Calculations on SrPtCu [Imma] with DFT (r2SCAN) yield an elastic constant C11 of 138 GPa, an elastic constant C12 of 58.9 GPa, an elastic constant C13 of 80.3 GPa, an elastic constant C22 of 172 GPa, an elastic constant C23 of 65.7 GPa and an elastic constant C33 of 136 GPa.
Calculations on CrB-type SrSi [Cmcm] with DFT (r2SCAN) yield an elastic constant C44 of 27.8 GPa, an elastic constant C55 of 49.4 GPa and an elastic constant C66 of 31.4 GPa.
Calculations on CaCuAgGe2 [I-4m2] with DFT (r2SCAN) yield an elastic constant C11 of 134 GPa, an elastic constant C12 of 31.5 GPa, an elastic constant C13 of 63.5 GPa, an elastic constant C33 of 143 GPa, an elastic constant C44 of 38.4 GPa and an elastic constant C66 of 26.2 GPa.
Calculations on Al2Si2O5(OH)4 [Cc] with r2SCAN+rVV10 yield an elastic constant C11 of 162 GPa, an elastic constant C12 of 35.8 GPa, an elastic constant C13 of 17.4 GPa, an elastic constant C22 of 147 GPa, an elastic constant C23 of 18.3 GPa and an elastic constant C33 of 103 GPa.
With DFT (r2SCAN), we obtain for Fe2Pd5Au2 [C2/m] an elastic constant C11 of 208 GPa, an elastic constant C12 of 157 GPa, an elastic constant C13 of 139 GPa, an elastic constant C22 of 205 GPa, an elastic constant C23 of 159 GPa and an elastic constant C33 of 217 GPa.
With DFT (r2SCAN), we obtain for ErMn2 [P63/mmc] an elastic constant C11 of 123 GPa, an elastic constant C12 of 26.9 GPa, an elastic constant C13 of 23.2 GPa, an elastic constant C33 of 126 GPa and an elastic constant C44 of 39.0 GPa.
With r2SCAN+U, we obtain for TlFe3(SO4)2(OH)6 [R-3m] an elastic constant C11 of 137 GPa, an elastic constant C12 of 39.9 GPa, an elastic constant C13 of 22.2 GPa, an elastic constant C33 of 56.2 GPa, an elastic constant C44 of 28.3 GPa and an elastic constant C14 of 2.2 GPa.
Calculations on BaSF6 [C2] with DFT (r2SCAN) (remark: elastically unstable) yield an elastic constant C11 of 65.6 GPa, an elastic constant C12 of 29.7 GPa, an elastic constant C13 of 26.9 GPa, an elastic constant C22 of 47.6 GPa, an elastic constant C23 of 20.1 GPa and an elastic constant C33 of 34.7 GPa.
With DFT (r2SCAN), we obtain for TiNb2Te4 [C2/m] an elastic constant C44 of 48.1 GPa, an elastic constant C55 of 36.3 GPa, an elastic constant C66 of 39.6 GPa, an elastic constant C15 of -10.8 GPa, an elastic constant C25 of 12.4 GPa and an elastic constant C35 of 4.6 GPa.
Calculations on Ba5Au2O8 [I4/mmm] with DFT (r2SCAN) yield an elastic constant C11 of 131 GPa, an elastic constant C12 of 104 GPa, an elastic constant C13 of 43.6 GPa, an elastic constant C33 of 161 GPa, an elastic constant C44 of 29.8 GPa and an elastic constant C66 of 63.3 GPa.
With r2SCAN+rVV10, we obtain for K2MnTe2 [Ibam] an elastic constant C11 of 29.9 GPa, an elastic constant C12 of 15.8 GPa, an elastic constant C13 of 13.4 GPa, an elastic constant C22 of 38.0 GPa, an elastic constant C23 of 8.0 GPa and an elastic constant C33 of 43.9 GPa.
With DFT (r2SCAN), we obtain for K2ZrH6 [Ama2] an elastic constant C11 of 103 GPa, an elastic constant C12 of 20.0 GPa, an elastic constant C13 of 13.7 GPa, an elastic constant C22 of 55.9 GPa, an elastic constant C23 of 19.2 GPa and an elastic constant C33 of 60.8 GPa.
With DFT (r2SCAN), we obtain for V2FeSi [Ama2] an elastic constant C11 of 330 GPa, an elastic constant C12 of 86.2 GPa, an elastic constant C13 of 86.4 GPa, an elastic constant C22 of 328 GPa, an elastic constant C23 of 129 GPa and an elastic constant C33 of 329 GPa.
Calculations on HfTiNbZn [P4mm] with DFT (r2SCAN) yield an elastic constant C11 of 126 GPa, an elastic constant C12 of 116 GPa, an elastic constant C13 of 92.1 GPa, an elastic constant C33 of 140 GPa, an elastic constant C44 of 56.9 GPa and an elastic constant C66 of 60.9 GPa.
Calculations on SrFe2(P2O7)2 [P-1] with r2SCAN+U yield an elastic constant C44 of 55.2 GPa, an elastic constant C55 of 57.8 GPa, an elastic constant C66 of 33.4 GPa, an elastic constant C14 of 3.1 GPa, an elastic constant C15 of -17.2 GPa and an elastic constant C16 of 17.1 GPa.
With r2SCAN+rVV10, we obtain for La4Bi3Se [P2/c] an elastic constant C46 of 20.2 GPa.